Simulation summary

Task: estimate the r2SCAN+rVV10 result for the reaction Y-O + HBr → Y-Br + H-O of one molecule with one Y-O bond in amorphous Y2O3 (at one 2.2 Å bond picked as typical, with the attacked Y bonded to 6 O, and the leaving O to 4 Y at angles of 104°, 106° and 134° to the bond, in the product) (remark: a learned potential made the glass; other bonds change too; the molecule falls apart with no barrier; the attacked bond doesn't fully break).
Answer: Bader effective charge of the Y being attacked 2.18 e, Bader charge on the leaving O atom -1.39 e, partial charge (Bader) on the molecule's Br -0.72 e and q_Bader(transferred H) 0.58 e

Task: estimate the optB88-vdW//rev-vdW-DF2 result for the dissociation of adsorbed N2H4 into 2 adsorbed NH2 on Ru(10-15) with 8.9 preadsorbed NH per nm² (simulation cell of 1.35 nm² in the surface plane) (remark: not checked against measurements).
Answer: reaction energy for separately adsorbed reactants and products -2.12 eV

Q: What does HSE06-D3(BJ)//r2SCAN+rVV10 give for the etch step (*C)2(*CH)CH + HCl(g) → (*C)2(*CH)CCl + H2(g) (HCl replacing H) on diamond(100)(2×1) with a single H on every dimer atom (periodic slab with a lateral area of 1.01 nm²) (remark: not checked against measurements)?
A: The energy change on adsorption of the intact reactant (negative if bound) is -0.16 eV, the ΔE_rxn with reactants and products at infinite separation is 0.64 eV, the energy of the adsorbed products relative to the separated reactants is 0.58 eV and the desorption energy of the gas-phase product is 0.06 eV.

Task: estimate the PBEsol result for Ti randomly substituted for Ni in NiSi (space group Pnma) (defect-to-lattice-site ratio 12.0:100, corresponding to 24% of the nickel positions) (remark: the lattice partly rebuilt itself on relaxing; a cell changed shape, which a film might not allow).
Answer: root mean square deviation (RMSD) of atomic positions from the lattice sites 0.35 Å and largest principal strain against the perfect crystal at equal volume, in any cell, uncertain by up to 2 points 9.9 %

Task: estimate the r2SCAN ΔSCF result for chlorine incorporated on the oxygen sublattice next to the oxygen vacancy (ClO–VO) in monoclinic ZrO2 (charge -1, on the O site with 3 Zr at 2.05 to 2.16 Å, atom: O with 4 Zr at 2.16 to 2.30 Å, 3.0 Å from the defect) (remark: such values missed their lab check).
Answer: ΔEB(O 1s) relative to the same site in the perfect lattice -0.43 eV, O 1s XPS chemical shift vs. the mean of all oxygen sites in the defect-free crystal -0.20 eV, initial-state component of the oxygen 1s XPS chemical shift, referenced to the same crystallographic site in the defect-free host -0.29 eV and screening contribution to the O 1s binding-energy shift with respect to the corresponding site in the pristine crystal -0.14 eV

Q: What does harmonic transition-state theory on RPBE//rev-vdW-DF2 give for CoCl2* + SiH3* -> CoCl* + SiH3Cl* on Co/Si-terminated CoSi2 (110) (remark: further bonds break past the saddle)?
A: The log10(kf/s⁻¹) at 200 °C, per site at unit coverages is 2.4, the log10(kf/s⁻¹) at 300 °C, per site at unit coverages is 4.3, the log10(kf/s⁻¹) at 400 °C, per site at unit coverages is 5.6 and the log10 of the reverse rate constant in s⁻¹ at 300 °C, per site at unit coverages is 2.4.

Task: estimate the r2SCAN on HSE06 geometries result for nitrogen incorporated on the oxygen sublattice next to nitrogen incorporated on the oxygen sublattice (NO–NO) in InGaZnO4 (space group P2/m) (Ga and Zn ordered in rows, charge +1, spin 1/2, on the O site with 2 Ga and 2 Zn at a mean 1.99 Å and the O site with 2 Ga and 2 Zn at a mean 1.99 Å, about C2h symmetry, nucleus: Zn with 4 O at 1.97 to 2.25 Å and 1 N at 2.29 Å, 2.29 Å from the atom with the most spin, mean of 4 alike) (remark: the isotropic part lacks core polarization).
Answer: a_iso(⁶⁷Zn) 19.3 MHz and axial hyperfine parameter b(⁶⁷Zn) (where A∥ = a + 2b) 2.59 MHz

Task: estimate the HSE06-D3//r2SCAN+rVV10 result for ZrCl4 adsorbed on fluorinated wurtzite ZnO(0001), with 5.6 bridging F per nm² (coverage 0.92 per nm², reacted: split into ZrFCl3 (with F from the surface, on F and Zn) and Cl (on Zn), 1 Zr-Cl bond opened) (remark: not checked against measurements; the slab has an unscreened polarization field; other products may be lower).
Answer: adsorption energy with surface reaction, referenced to the gas-phase molecule (exothermic negative) -3.19 eV

Q: What does LAK on r2SCAN geometries give for an In atom (bonded to 6 O at 2.08 to 2.33 Å) in amorphous In-Ga-Zn oxide (In:Ga:Zn = 2:1:1) (defect-free, quenched sample 8) (remark: such values missed their lab check, which had only other elements; a learned potential made the glass; the sign means little, as η is near 1)?
A: The C_Q(¹¹⁵In) is -162 MHz.

Task: estimate the PBEsol on HSE06 geometries result for substitutional cadmium (CdGe) in Ge (at the measured lattice, charge 0, spin 1, about C3v symmetry, nucleus: Ge with 3 Ge at 2.41 to 2.44 Å and 1 Cd at 2.57 Å, with the most spin, mean of 3 alike) (remark: probably depends on the cell's size; sensitive to the k-mesh).
Answer: ∫(ρ↑ − ρ↓) dV over the atom's Voronoi cell 0.117 electrons

Q: What does ωB97M-V//r2SCAN+rVV10 give for the ligand transfer F* + NbCl5 → Cl* + NbFCl4, which hands Cl to a top Si atom (originally bonded to 3 O and 1 F) on amorphous SiO2 with 4.1 F per nm² (1.45 nm² cell) (remark: not checked against measurements; one patch of a glass that a learned potential made; the surface is metastable, as it has a lower form)?
A: The energy of adsorption before the reaction step (negative if bound) is -0.74 eV, the ΔE (separated reactants → separated products) is 0.26 eV, the reaction energy before product desorption, relative to the separated reactants is -0.21 eV and the desorption energy (E_des) of the gas-phase product is 0.47 eV.

Task: estimate the DD-PBE0 on HSE06 geometries result for aluminum incorporated on the gallium sublattice next to manganese incorporated on the gallium sublattice (AlGa–MnGa) in GaN (charge 0, spin 2, about Cs symmetry, nucleus: Ga with 4 N at 1.95 Å, 3.18 Å from the atom with the most spin, mean of 2 alike) (remark: the sign means little, as η is near 1).
Answer: ⁶⁹Ga quadrupolar coupling constant CQ -2.00 MHz

Task: estimate the r2SCAN on HSE06 geometries result for aluminum incorporated on the hafnium sublattice next to scandium incorporated on the hafnium sublattice (AlHf–ScHf) in HfZrO4 (space group Pc) (polar orthorhombic phase, Hf and Zr in alternate (001) planes, charge -1, spin 1/2, about C1 symmetry, nucleus: Zr with 7 O at 2.02 to 2.33 Å, 2.33 Å from the atom with the most spin) (remark: this charge is never the stable one; the isotropic part is numerically unsure by about 3 MHz; the isotropic part lacks core polarization; in a test radical the isotropic part was over 25% off the all-electron value).
Answer: ⁹¹Zr Fermi contact term A_iso 3.95 MHz

Task: estimate the r2SCAN result for a Ga atom (bonded to 4 O; 3.69 Å from the defect) at an O vacancy (charge 0; the missing O was bonded to 3 Ga; nearest metals Ga at 1.5 Å, Ga at 1.6 Å, Ga at 2.3 Å, In at 3.5 Å and Ga at 3.7 Å) in indium gallium oxide (amorphous, 1 In per 5 Ga) (remark: such values missed their lab check; a learned potential made the glass).
Answer: ⁷¹Ga C_Q -16.4 MHz and η (EFG) 0.41

Q: What does HSE06 on r2SCAN geometries give for an O atom (bonded to 1 In, 1 Ga and 1 Zn; to 2 In, 1 Ga and 1 Zn without the defect; 3.20 Å from the defect) at an O vacancy holding one H (charge -1; as H on metal; the missing O was bonded to 1 In, 1 Ga and 1 Zn; nearest metals Ga at 1.5 Å, Zn at 1.9 Å, In at 2.0 Å, Zn at 3.4 Å and Zn at 3.7 Å) in amorphous mixed oxide of indium, gallium and zinc in the atomic proportions 2:1:2 (remark: such values missed their lab check; a learned potential made the glass; it may ionize in a larger cell; metals trap two of the electrons, and in HSE06 such forms are almost never as stable as charge +1)?
A: The ¹⁷O quadrupolar coupling constant C_Q is 2.84 MHz.

Q: What does HSE06 give for Si on In's site in InAl3As4 (space group P-43m) (an ordered alloy) (remark: a charge may not be stable; this method missed its lab check)?
A: The (+/-) charge transition level above the VBM is 2.04 eV and the (+/-) charge transition level below the CBM is 0.11 eV.